- Tl2ZnSiTe4(100) surface [I-42m], 8.3 Å film: hybrid DFT (HSE06) surface energy 0.13 J/m2
- SrSi2-type barium disilicide, Be replacing Si (BeSi), 12.5% Be: AM05 total spin moment per cell 0.082 μB, highest spin moment of any atom 0.010 μB